DFT results

[DFT (r2SCAN)] D4-ordered AgSbTe₂, (110) face, 15.0 Å film: surface energy = 0.3 J/m2